Calculated properties

Compound  Symmetry  Functional  Remark  Highest zone-center phonon [cm-1]
PdFeTe2 (palladium iron telluride)  P-3m1, no. 164  PET-OMat-S (machine-learned potential)  without LO-TO splitting  189
RhCu2Al3 intermetallic  P4/mmm, no. 123  MACE-MPA-0 (machine-learned potential)  without LO-TO splitting  331
Sc6Te2Se  C2/m  PBEsol  without LO-TO splitting  296
Ag7Cu3  P4/mmm  EAM (force field)  without LO-TO splitting  232
ScAu5 intermetallic  C2/m, no. 12  PBEsol  without LO-TO splitting  212
magnesium selenate  I-4, no. 82  LDA  without LO-TO splitting  904
KCdSbCl6  P312, no. 149  MACE-MPA-0 (machine-learned potential)  without LO-TO splitting  242
Rb2CaZn2S4 (rubidium calcium zinc sulfide)  C2/m, no. 12  PBEsol  without LO-TO splitting  324
CdSn2I6 (cadmium tin iodide)  C2/m, no. 12  rVV10  without LO-TO splitting  131
Mg5Au6Ga  Immm  MACE-MPA-0 (machine-learned potential)  without LO-TO splitting  252
Co2Pt3 intermetallic  I4/mmm, no. 139  MEAM (force field)  without LO-TO splitting  214
Fe5Co4Ni intermetallic  P4/m, no. 83  PBEsol  without LO-TO splitting  293